First-principles data

formula, space group, case, theory, net spin moment [μ_B/atom]
MgFe6Ge4, -, "(0001) film, about 13 Å thick (on the ordered crystal's own axes), with Sn for the outermost Ge", PBEsol, 0.9
Rh3Co4, R-3m, -, r²SCAN+rVV10, 1.4
RuCo5Ni, R3m, "(11-20) face, 5.0 Å film", PBEsol, 1.3
In2VO5, Cmcm, "(010) face, 10.7 Å film", HISS, 0.1